TiSiO4 (Cmmm), -3% biaxial strain in the (001) plane
functional: rigid-ion Morse (force field)
lowest optical-branch frequency at the BZ center (negative for an imaginary mode): -123.8 1/cm

InGa<sub>2</sub>Sb<sub>3</sub> (I-4m2, No. 119), (100) plane strained biaxially by +2.4%
functional: PET-OMAD-S+D3(BJ) (machine-learned potential)
lowest optical-branch frequency at the BZ center (negative for an imaginary mode): 41.14 1/cm

Y<sub>2</sub>STe<sub>2</sub> (P-6m2, No. 187)
functional: MACE-MPA-0 (machine-learned potential)
lowest optical-branch frequency at the BZ center (negative for an imaginary mode): 32.85 1/cm

InGaPAs (Pmm2), +1% biaxial strain in the (100) plane, other dimensions held
functional: PET-MAD-S 1.6+D3(BJ) (machine-learned potential)
lowest optical-branch frequency at the BZ center (negative for an imaginary mode): 75.57 1/cm

RuZr2N3 (P-3m1)
functional: SevenNet-l3i5 (machine-learned potential)
lowest optical-branch frequency at the BZ center (negative for an imaginary mode): -153.5 1/cm

AuCuSnBi (P3m1, No. 156), +2% biaxial strain parallel to (11-20), zero out-of-plane strain
functional: DFT-PBE
lowest optical-branch frequency at the BZ center (negative for an imaginary mode): 59.55 1/cm

titanium monosilicide (TiSi) (Cmmm, No. 65), (010) plane strained biaxially by +1%
functional: DFT-r2SCAN
lowest optical-branch frequency at the BZ center (negative for an imaginary mode): 154.7 1/cm

Al3PAs2 (I-4m2), -2.25% uniaxial strain along [100]
functional: DFT-r2SCAN
lowest optical-branch frequency at the BZ center (negative for an imaginary mode): 98.50 1/cm
average high-frequency dielectric constant: 7.883
directionally averaged long-wavelength refractive index: 2.808

strontium metaplumbate (SrPbO<sub>3</sub>) (I4/mcm, No. 140)
functional: DFT-PBEsol
lowest optical-branch frequency at the BZ center (negative for an imaginary mode): -128.8 1/cm

TaMoSe<sub>4</sub>, 2D form, uniaxially strained in-plane by +1.5%, normal to a shortest lattice vector
functional: DFT-PBE
lowest optical-branch frequency at the BZ center (negative for an imaginary mode): 84.50 1/cm

antifluorite dimagnesium plumbide
functional: DFT-PBEsol
lowest optical-branch frequency at the BZ center (negative for an imaginary mode): 173.1 1/cm

HfVTi<sub>2</sub>Si<sub>4</sub> (Pmm2, No. 25)
functional: PET-OMat-S (machine-learned potential)
lowest optical-branch frequency at the BZ center (negative for an imaginary mode): 66.43 1/cm

BaTi2HfO6 (P4/mmm)
functional: MACE-MPA-0 (machine-learned potential)
lowest optical-branch frequency at the BZ center (negative for an imaginary mode): -168.5 1/cm

SnGe3Te4 (R3m)
functional: PET-OMat-S (machine-learned potential)
lowest optical-branch frequency at the BZ center (negative for an imaginary mode): 46.08 1/cm

YSc<sub>2</sub>N<sub>3</sub> (Immm, No. 71), uniaxial strain ∥ [100]: +1%, transverse dimensions constant
functional: SevenNet-l3i5 (machine-learned potential)
lowest optical-branch frequency at the BZ center (negative for an imaginary mode): 175.7 1/cm

RuCuGa (I4mm)
functional: PET-OMAD-S (machine-learned potential)
lowest optical-branch frequency at the BZ center (negative for an imaginary mode): 190.5 1/cm